{"compound": "ion-pair production in the gas phase (e + W(OH)3 → W(OH)2⁺ + OH⁻ + e)", "method": "B2GP-PLYP-D3(BJ)//ωB97X-D3(BJ)", "remark": "not checked against measurements; a ground state's spin is unsure", "thermodynamic threshold (T = 0 K) [eV]": 9.48}
{"compound": "Pt(OH) + O⁺ + 2e⁻ channel in the electron ionization of gas-phase PtO(OH)", "method": "CCSD(T)//ωB97X-D3(BJ)", "remark": "not checked against measurements; some of this molecule's thresholds have a large triples correction; spin-contaminated", "thermodynamic threshold (T = 0 K) [eV]": 17.93}
{"compound": "reaction ZnF(NH2)(g) + e⁻ → ZnF⁺(g) + NH2(g) + 2e⁻", "method": "CCSD(T)//ωB97X-D3(BJ)", "remark": "not checked against measurements", "thermodynamic threshold (T = 0 K) [eV]": 12.96}
{"compound": "CH3CCH2 + H⁺ + 2e⁻ channel in the electron ionization of gas-phase C3H6", "system": "parent molecule: propene", "method": "ωB97M-V//ωB97X-D3(BJ)", "thermodynamic threshold (T = 0 K) [eV]": 18.02}
{"compound": "gas-phase dissociative ionization e⁻ + TiCpCl2 → TiCl2 + Cp⁺ + 2 e⁻", "method": "ωB97M-V//ωB97X-D3(BJ)", "remark": "not checked against measurements; unsure, as CCSD(T) disagrees", "thermodynamic threshold (T = 0 K) [eV]": 12.26}
{"compound": "gas-phase ion-pair formation e⁻ + ZrCl4(NHMe2) → ZrCl3(NHMe2)⁺ + Cl⁻ + e⁻", "method": "ωB97M-V//ωB97X-D3(BJ)", "remark": "not checked against measurements", "thermodynamic threshold (T = 0 K) [eV]": 7.09}
{"compound": "gas-phase dissociative ionization e⁻ + InMe2Et → InMeEt + CH3⁺ + 2 e⁻", "method": "B2GP-PLYP-D3(BJ)//ωB97X-D3(BJ)", "remark": "not checked against measurements", "thermodynamic threshold (T = 0 K) [eV]": 12.38}
{"compound": "gas-phase dissociative electron attachment e⁻ + Pd(PMe3) → Pd⁻ + PMe3", "method": "ωB97M-V//ωB97X-D3(BJ)", "remark": "not checked against measurements", "thermodynamic threshold (T = 0 K) [eV]": 1.53}
{"compound": "electron-impact ion-pair formation from gas-phase WO2S giving WO2⁺ and S⁻", "method": "r2SCAN-D4//ωB97X-D3(BJ)", "remark": "not checked against measurements", "thermodynamic threshold (T = 0 K) [eV]": 11.20}
{"compound": "gas-phase ion-pair formation e⁻ + S(OH)(OiPr) → S(OH)⁻ + OiPr⁺ (rearranged) + e⁻", "method": "CCSD(T)//ωB97X-D3(BJ)", "remark": "not checked against measurements", "thermodynamic threshold (T = 0 K) [eV]": 6.92}
{"compound": "gas-phase dissociative ionization e⁻ + Co(tBu-dad) → Co⁺ + tBu-dad + 2 e⁻", "system": "tBu-dad: 1,4-di-tert-butyl-1,4-diazabutadiene", "method": "ωB97M-V//ωB97X-D3(BJ)", "remark": "not checked against measurements; a ground state's spin is unsure", "thermodynamic threshold (T = 0 K) [eV]": 9.35}
{"compound": "gas-phase dissociative ionization e⁻ + c-C3F6O → C3F5O⁺ (SMILES FC(F)(F)[C]1OC1(F)F) (rearranged) + F + 2 e⁻", "system": "parent molecule: hexafluoropropylene oxide", "method": "B2GP-PLYP-D3(BJ)//ωB97X-D3(BJ)", "remark": "this method's mean absolute error is over its lab check's limit", "thermodynamic threshold (T = 0 K) [eV]": 13.29}
{"compound": "gas-phase dissociative ionization e⁻ + Ru(allyl)Br(CO)3 → Ru(allyl)(CO)3⁺ + Br + 2 e⁻", "method": "B2GP-PLYP-D3(BJ)//ωB97X-D3(BJ)", "remark": "not checked against measurements", "thermodynamic threshold (T = 0 K) [eV]": 9.88}
{"compound": "the gas-phase dissociative ionization e⁻ + AlMe(NMe2)2 → AlMe(NMe2) + NMe2⁺ + 2 e⁻", "method": "B2GP-PLYP-D3(BJ)//ωB97X-D3(BJ)", "remark": "not checked against measurements; a ground state's spin is unsure; the ion is taken intact, though it has a lower isomer", "thermodynamic threshold (T = 0 K) [eV]": 12.72}
{"compound": "gas-phase dissociative electron attachment e⁻ + TiMe4 → TiMe3⁻ + CH3", "method": "PBE0-D3(BJ)//ωB97X-D3(BJ)", "remark": "not checked against measurements; a ground state's spin is unsure", "thermodynamic threshold (T = 0 K) [eV]": 2.13}
{"compound": "gas-phase ion-pair formation e⁻ + Zn(SMe)2 → Zn(SMe)⁺ + SMe⁻ + e⁻", "method": "CCSD(T)//ωB97X-D3(BJ)", "remark": "not checked against measurements", "thermodynamic threshold (T = 0 K) [eV]": 9.34}